crystal & symmetry & system & method & net Bader charge of the Au atom in the transition state [e] & Au magnetic moment at the saddle point [μ_B] & relaxation volume at the saddle point [Å³] & closest Au-C contact in the saddle-point configuration [Å] & closest Au-W contact in the saddle-point configuration [Å] \\
\hline
W2C & P-31m & Au interstitial migration & r2SCAN & -0.65 & 0 & 18.7 & 2.39 & 2.46 \\